CaThF6 (Fm-3m) | r²SCAN | mean electron mass: 0.66 electron masses
CsZnI3 (Cmc2_1) | HSE06 | lattice constant a: 8.494 Å | lattice constant b: 16.53 Å | lattice constant c: 7.034 Å | density: 3.895 g/cm³ | mean distance to the nearest neighbour: 2.877 Å | mean distance from Cs to its 11 nearest neighbours: 4.372 Å
FrRbK2OBr2 (I4mm) | DD-PBE0 | calculated band gap: 3.8 eV
NaLuO2 (P6_3/mmc), -1% strain applied along the [1-100] axis | PET-OMAD-S (machine-learned potential) | volume: 13 Å³ per atom